r2SCAN meta-GGA run on cubic Ga4GeAs3 in No. 215, (110) surface plane (remark: on the GaAs side of (110), O next to Ga, H to As) finished: energy barrier for H2O dissociation from the molecularly adsorbed state (r²SCAN) = 0.80 eV, ETS(H2O dissociation, r²SCAN) = -0.05 eV, r2SCAN final-state (FS) energy of H2O split into neighbouring adsorbates = -0.52 eV